## H–Si(100)(2×1) with one Si–H bond per dimer atom, Ni atom (in C8H18N2Ni; bonded to H and 2 N, and to 2 Si of the surface) of the adsorbed product of the step Si-H* + Ni(iPr-amd)2 → Si-Ni(iPr-amd)* + HiPr-amd (iPr-amd = N,N'-diisopropylacetamidinato), adsorbed at a surface density of 0.85 × 10¹⁴ per cm²
r2SCAN+rVV10 results
remark: the product may have lower forms
bond length Ni-H: 1.59 Å
shortest bond length Ni-N: 1.89 Å
longest bond length Ni-N: 1.94 Å
shortest bond length Ni-Si (to the surface): 2.25 Å
longest bond length Ni-Si (to the surface): 2.37 Å
height above the adsorbate-free surface's top heavy atom: 1.8 Å